ScAsO3 [R3m] | DFT-LDA | static k value 10
CsNaCdS₂ [I-4m2] | LDA+U | me* 0.23 mₑ
TiZr₂S₆ [C2/m] | vdW-DF2 | atomic volume 24 A^3/atom
tetragonal CHN, at 3 GPa | PET-OMAD-S+D3(BJ) (machine-learned potential) (remark: without LO-TO splitting) | highest Γ-point phonon frequency 3017 cm^-1
Co₂GaGe [Fm-3m] | HSE06 hybrid DFT (remark: without LO-TO splitting) | highest Γ-point phonon frequency 216 cm^-1
Sc₃Ga₂N₅ [C2/m] | PET-MAD-S 1.6 (machine-learned potential) | GH 126.4 GPa | VRH Young's modulus 316.7 GPa | isotropic Poisson ratio (VRH) 0.253 | longitudinal acoustic velocity (polycrystalline average) 8.419 km s⁻¹ | polycrystalline shear wave velocity 4.840 km s⁻¹ | elastic Debye temperature θD 728.5 K
SrLi4P2 [R-3m] | HISS | theoretical minimum vertical band gap 2.850 eV
Ga₅N₃PAs [Imm2] | PET-OMAD-S (machine-learned potential) | formation energy per atom -0.3 eV per atom
NbMoSeTe₃ [P3m1] | rVV10 | frequency of the lowest Γ-point optical mode (negative values denote imaginary frequencies) 20.67 cm^-1
Sc₄As₃S [Cmmm], -2% biaxial strain in the (001) plane | r2SCAN meta-GGA | near-Fermi-level density of states (DOS, window half-width ≈ 0.2 eV) 0.226 states/eV per atom | E(ε) − E(0) 10.43 meV/atom | half-trace of the in-plane stress tensor (compression negative) -4.339 GPa
CaInGe [P63/mmc] | HISS (remark: without LO-TO splitting) | highest Γ-point phonon frequency 231 cm^-1
B-type Sc2O3 [C2/m], +1.5% uniaxial strain along [001], other dimensions held | r2SCAN+rVV10 | theoretical minimum vertical band gap 4.248 eV [lab value: unstrained Sc2O3 (cubic, Ia-3): band gap 6.0 eV]
wulfenite (lead(II) molybdate) [I4₁/a], at 12 GPa | AM05 | theoretical Eg 1.8 eV
BaPtSn₂Si [I4mm] | HISS | theoretical Eg 0.0 eV
Mo3W5 [Pmm2] | DFT (PBEsol) | frequency of the lowest Γ-point optical mode (negative values denote imaginary frequencies) 103.1 cm^-1 | λep 0.315 | mean free path le of conduction electrons at 300 K 8.559 nm
BaCaZnBi2 [Cmc21], +1.5% biaxial strain in the (001) plane, other dimensions held | PET-OMAD-S+D3(BJ) (machine-learned potential) (remark: without LO-TO splitting) | highest Γ-point phonon frequency 225 cm^-1